Simulation summary

compound; space group; theory; N(E) within ~0.4 eV of EF [states/eV per atom]
A15 Nb3Si; Pm-3n; AM05; 1.074